First-principles data

At the rev-vdW-DF2 level, an ordered monolayer of the thiol C12H26S (R-SH → RS* + ½ H2, R = dodecyl) on bare W2N(001) crystallizing in the tetragonal β-Mo2N type (surface density 5.46 molecules per nm², 1 in each cell) (remark: this kind of calculation missed its lab check; such tilts were far too large) shows an inclination of the molecular tails to the surface normal of 23 degrees.
According to rev-vdW-DF2, an ordered monolayer of the carboxylic acid C11H5F17O2 (R-COOH → RCOO* + H*, R = 1H,1H,2H,2H-perfluorodecyl, H* on a surface anion) on bare monoclinic ZrO2(001) (1.86 molecules per nm², 1 per cell) (remark: this kind of calculation missed its lab check; such tilts were far too large; includes a rearrangement of the surface) has an inclination of the molecular tails to the surface normal of 64 degrees.
At the rev-vdW-DF2 level, an ordered monolayer of the sulfonic acid C8H18O3S (R-SO3H → RSO3* + H*, R = octyl, H* on a surface anion) on rutile SnO2, clean (110) surface (surface density 2.33 molecules per nm², 1 in each cell) (remark: this kind of calculation missed its lab check; sensitive to the slab's thickness; such tilts were far too large) shows an inclination of the molecular tails to the surface normal of 65 degrees.
At the rev-vdW-DF2 level, an ordered monolayer of the carboxylic acid C13H23F3O2 (R-COOH → RCOO* + ½ H2, R = 12,12,12-trifluorododecyl) on bare Ag(111) (3.47 molecules per nm², 1 per cell) (remark: this kind of calculation missed its lab check; such tilts were far too large) shows an inclination of the molecular tails to the surface normal of 51 degrees.
At the rev-vdW-DF2 level, an ordered monolayer of the sulfonic acid C18H38O3S (R-SO3H → RSO3* + H*, R = octadecyl, H* on a surface anion) on bare tetragonal SrTiO3(001), SrO-ended (surface density 3.3 molecules per nm², 1 in each cell) (remark: this kind of calculation missed its lab check; such tilts were far too large) shows an inclination of the molecular tails to the surface normal of 55 degrees.
According to rev-vdW-DF2, an ordered monolayer of the silanetriol C12H28O3Si (O-H* + R-Si(OH)3 → O-Si(OH)2R* + H2O, R = dodecyl) on α-Al2O3(1-102) (hydroxylated, terminal OH 4.1/nm², bridging OH 4.1/nm²) (surface density 4.11 molecules per nm², 1 in each cell) (remark: this kind of calculation missed its lab check; such tilts were far too large; the silanes aren't cross-linked; protons moved, so the layer isn't quite the equation's product) has an inclination of the molecular tails to the surface normal of 42 degrees.
At the rev-vdW-DF2 level, an ordered monolayer of the thiol C10H5F17S (R-SH → RS* + ½ H2, R = 1H,1H,2H,2H-perfluorodecyl) on bare Pd(111) (3.81 molecules per nm², 1 per cell) (remark: this kind of calculation missed its lab check; r2SCAN+rVV10's magnetism here may be an artefact; such tilts were far too large) shows an inclination of the molecular tails to the surface normal of 9 degrees.
According to rev-vdW-DF2, an ordered monolayer of the thiol C12H26S (R-SH → RS* + ½ H2, R = dodecyl) on (111) face of bare nickel (surface density 4.81 molecules per nm², 1 in each cell) (remark: this kind of calculation missed its lab check; such tilts were far too large) has an inclination of the molecular tails to the surface normal of 33 degrees.
At the rev-vdW-DF2 level, an ordered monolayer of the phosphonic acid C4H11O3P (R-PO(OH)2 → RPO3* + H2, R = butyl) on clean (110) facet of RuAl (surface density 3.99 molecules per nm², 1 in each cell) (remark: this kind of calculation missed its lab check; r2SCAN+rVV10's magnetism here may be an artefact; such tilts were far too large) shows an inclination of the molecular tails to the surface normal of 47 degrees.
According to rev-vdW-DF2, an ordered monolayer of the phosphonic acid C11H25O3P (R-PO(OH)2 → RPO3H* + ½ H2, R = undecyl) on bare Rh(111) (4.02 molecules per nm², 1 per cell) (remark: this kind of calculation missed its lab check; such tilts were far too large) has an inclination of the molecular tails to the surface normal of 45 degrees.
At the rev-vdW-DF2 level, an ordered monolayer of the alkene C8H7F9 (Si-H* + R-CH=CH2 → Si-CH2CH2R*, R = 1H,1H,2H,2H-perfluorohexyl) on H-terminated Si(111) (one H per surface Si atom) (surface density 2.61 molecules per nm², 1 in each cell) (remark: this kind of calculation missed its lab check; such tilts were far too large) shows an inclination of the molecular tails to the surface normal of 52 degrees.
According to rev-vdW-DF2, an ordered monolayer of the thiol C11H24S (R-SH → RS* + ½ H2, R = undecyl) on bare NiAl(110) (4.33 molecules per nm², 1 per cell) (remark: this kind of calculation missed its lab check; such tilts were far too large) has an inclination of the molecular tails to the surface normal of 44 degrees.